Computed values

formula & symmetry & system & theory & isotropic hyperfine parameter a for ¹⁷O [MHz] & anisotropic ¹⁷O hyperfine coupling constant b (A∥ = a + 2b) [MHz] & ¹⁷O C_Q [MHz] & quadrupole asymmetry parameter & Voronoi spin population of the atom [electrons] & p-projected spin magnetization within the atom's PAW sphere [electrons] \\
\hline
quartz (SiO2) & P3_221 & Cr dopant on a Si site, charge -2, spin 2, about C2 symmetry, nucleus: O with 2 Si at 1.59 to 1.64 Å, 4.34 Å from the atom with the most spin, mean of 2 alike & HSE06 hybrid DFT & -0.60 & -0.17 & -4.80 & 0.47 & 0.002 & 0.001 \\